Formula & Symmetry & System & Theory & Remark & Result \\
\hline
O$_{7}$Pt$_{2}$Tl$_{2}$ pyrochlore & - & substitutional Cd impurity at the Tl site ($\mathrm{Cd_{Tl}}$), substituted fraction x = 1/8 & r2SCAN+SOC & doubtful: it includes the strain energy of another functional's geometry & substitution energy -0.4 eV \\
Ga$_{4}$Mg$_{7}$ & P$\bar{6}$m2, #187 & substitutional Si impurity at the Ga site ($\mathrm{Si_{Ga}}$) (11-fold site), substituted fraction x = 1/12 & DFT-LDA & doubtful: the cell isn't fully relaxed & DOS within ~0.4 eV of E$_{F}$ 0.298 states/eV per atom \\
AsIn$_{4}$P$_{3}$ & I2$_{1}$2$_{1}$2$_{1}$, #24 & substitutional Ge impurity at the As site ($\mathrm{Ge_{As}}$), substituted fraction x = 1/4 & HSE & doubtful & calculated largest energy gap near the Fermi level 0.589 eV; total spin magnetic moment of the cell 1 μB \\
In$_{2}$SnSrZn & I4mm, #107 & - & r²SCAN & - & volume 27 Å³/atom \\
Sc6TeS4 & C2/m & - & r2SCAN+SOC & - & volume 20 Å³/atom \\
RbKCaH4 & I4mm & (100) surface, 6.6 Å film & HSE12s & doubtful: it includes the strain energy of another functional's geometry & surface energy 0.3 J/m^2 \\
Mg$_{14}$SbSi & P$\bar{6}$m2, #187 & substitutional Li impurity at the Mg site ($\mathrm{Li_{Mg}}$) (next to 10 Mg and 2 Sb), Li doping level: 2.38% & r²SCAN & - & DOS within ~0.4 eV of E$_{F}$ 0.349 states/eV per atom \\
Al$_{4}$As$_{3}$Ga$_{2}$N$_{3}$ & P3m1, #156 & substitutional Se impurity at the As site ($\mathrm{Se_{As}}$) (next to 1 Al and 3 Ga), substituted fraction x = 1/9 & r2SCAN+SOC & - & DOS within ~0.4 eV of E$_{F}$ 0.102 states/eV per atom \\
Ca$_{2}$Na$_{3}$O$_{6}$Ta & Fddd, #70 & (001) surface plane, 9.8 Å slab & r2SCAN+rVV10 & - & valence band maximum below the vacuum level 4.0 eV \\
GeHf$_{2}$ & I4/mcm, #140 & (101) surface plane, 8.2 Å slab & HSE & - & WF 3.6 eV \\
Ca$_{3}$Se$_{4}$Sn & P4/mmm, #123 & (110) surface plane, 5.9 Å slab & SCAN+rVV10 & - & valence band maximum below the vacuum level 4.4 eV \\
Cr$_{2}$W & P6$_{3}$/mmc, #194 & - & PET-OMat-S (machine-learned potential) & without LO-TO splitting & maximum zone-center phonon frequency (no LO-TO splitting) 380 cm-1 \\